## wurtzite GaN in P63mc, Mg on Ga's site next to Zn on Ga's site, charge -1, spin 1/2, about C1 symmetry, nucleus: Mg with 4 N at 2.01 to 2.10 Å, part of the defect, 2.1 Å from the atom with the most spin
DD-PBE0 on HSE06 geometries results
remark: the isotropic part lacks core polarization
A_iso(²⁵Mg): 3.13 MHz
b(²⁵Mg) = (A∥ − a)/2: -1.22 MHz

## B1 magnesium oxide, boron incorporated on the magnesium sublattice adjacent to fluorine incorporated on the oxygen sublattice, charge +1, spin 1/2, about Cs symmetry, nucleus: Mg with 6 O at 2.04 to 2.11 Å and 1 B at 2.54 Å, 2.54 Å from the atom with the most spin, mean of 2 alike
HSE06 results
remark: the isotropic part lacks core polarization
A_iso(²⁵Mg): -3.85 MHz
b(²⁵Mg) = (A∥ − a)/2: -0.16 MHz

## wurtzite zinc oxide, copper incorporated on the zinc sublattice adjacent to magnesium incorporated on the zinc sublattice, charge 0, spin 1/2, about C1 symmetry, nucleus: Mg with 4 O at 1.95 to 1.97 Å, part of the defect, 3.24 Å from the atom with the most spin
DD-PBE0 on HSE06 geometries results
remark: the isotropic part lacks core polarization
A_iso(²⁵Mg): 0.23 MHz
b(²⁵Mg) = (A∥ − a)/2: -0.13 MHz

## HZO in Pc, magnesium incorporated on the hafnium sublattice adjacent to tantalum incorporated on the hafnium sublattice, polar orthorhombic phase, Hf and Zr in alternate (001) planes, charge 0, spin 1/2, about C1 symmetry, nucleus: Mg with 6 O at 2.08 to 2.29 Å, part of the defect, 2.1 Å from the atom with the most spin
PBEsol on HSE06 geometries results
remark: the isotropic part lacks core polarization
A_iso(²⁵Mg): 2.58 MHz
b(²⁵Mg) = (A∥ − a)/2: -0.19 MHz

## hafnium oxide in Pca2_1, magnesium incorporated on the hafnium sublattice, charge -1, spin 1/2, about C1 symmetry, nucleus: Mg with 6 O at 2.10 to 2.22 Å, part of the defect, 2.11 Å from the atom with the most spin
DD-PBE0 on HSE06 geometries results
remark: this charge is never the stable one; the electron may be partly the host's own; the isotropic part lacks core polarization
A_iso(²⁵Mg): 2.60 MHz
b(²⁵Mg) = (A∥ − a)/2: -0.25 MHz

## wurtzite AlN in P63mc, Mg on Al's site next to Zn on Al's site, charge 0, spin 1, about Cs symmetry, nucleus: Mg with 4 N at 2.00 to 2.06 Å, part of the defect, 2.06 Å from the atom with the most spin
r²SCAN on HSE06 geometries results
remark: the isotropic part lacks core polarization
A_iso(²⁵Mg): 2.18 MHz
b(²⁵Mg) = (A∥ − a)/2: -0.46 MHz

## 4H-SiC in P63mc, Mg on Si's site next to Sc on Si's site, 4H polytype, charge +1, spin 2, on the hexagonal site of Si and the quasi-cubic site of Si, about Cs symmetry, nucleus: Mg with 4 C at 2.09 to 2.15 Å, part of the defect, 5.08 Å from the atom with the most spin
r²SCAN on HSE06 geometries results
remark: the ground state is unsure; the isotropic part lacks core polarization
A_iso(²⁵Mg): 4.21 MHz
b(²⁵Mg) = (A∥ − a)/2: 0.29 MHz

## alpha-alumina, lanthanum incorporated on the aluminum sublattice adjacent to magnesium incorporated on the aluminum sublattice, charge 0, spin 1/2, about C1 symmetry, nucleus: Mg with 6 O at 1.89 to 2.27 Å, part of the defect, 2.27 Å from the atom with the most spin
HSE06 results
remark: the isotropic part lacks core polarization
A_iso(²⁵Mg): 3.03 MHz
b(²⁵Mg) = (A∥ − a)/2: 0.13 MHz

## beta-gallium oxide, magnesium incorporated on the gallium sublattice adjacent to sulfur incorporated on the oxygen sublattice, charge 0, spin 1/2, on the O site with 3 Ga at a mean 1.91 Å and the Ga site with 6 O at a mean 2.00 Å, about C1 symmetry, nucleus: Mg with 5 O at 1.97 to 2.14 Å and 1 S at 2.55 Å, part of the defect, 2.55 Å from the atom with the most spin
PBEsol on HSE06 geometries results
remark: this charge is never the stable one; the isotropic part lacks core polarization
A_iso(²⁵Mg): -1.53 MHz
b(²⁵Mg) = (A∥ − a)/2: -0.77 MHz

## zincblende gallium phosphide in F-43m, cadmium incorporated on the gallium sublattice adjacent to magnesium incorporated on the gallium sublattice, charge -1, spin 1/2, about Cs symmetry, nucleus: Mg with 4 P at 2.45 to 2.49 Å, part of the defect, 2.49 Å from the atom with the most spin
PBEsol on HSE06 geometries results
remark: the isotropic part lacks core polarization
A_iso(²⁵Mg): 0.62 MHz
b(²⁵Mg) = (A∥ − a)/2: -0.64 MHz

## monoclinic ZrO2 in P21/c, Hf on Zr's site next to Mg on Zr's site, charge -1, spin 1/2, about C1 symmetry, nucleus: Mg with 6 O at 2.02 to 2.24 Å, part of the defect, 2.18 Å from the atom with the most spin
PBEsol on HSE06 geometries results
remark: this charge is never the stable one; the isotropic part lacks core polarization
A_iso(²⁵Mg): 1.98 MHz
b(²⁵Mg) = (A∥ − a)/2: -0.17 MHz